Calculated properties

- rhombohedral LaIrNi2 in R3m, point defect Fe_Ir, 1/8 substitution: DFT (r2SCAN) density of states within about 0.4 eV of the Fermi level 0.725 states/eV per atom, spin polarisation near the Fermi level -3.24 %, net spin moment of the cell 3.587 μB, largest spin moment on one atom 2.882 μB
- trigonal AgAl5 in P3m1, point defect Cd_Al (site 6 of 10), 1/40 substitution: HISS density of states within about 0.4 eV of the Fermi level 0.301 states/eV per atom
- trigonal Sc3RhGa3Si2 in P31m, point defect Mg_Sc, 1/9 substitution: DFT (r2SCAN) density of states within about 0.4 eV of the Fermi level 0.277 states/eV per atom
- Pt3Ge2Si2 in P-1, Sb substituting for Ge, 1 in 10: mBEEF density of states within about 0.4 eV of the Fermi level 0.287 states/eV per atom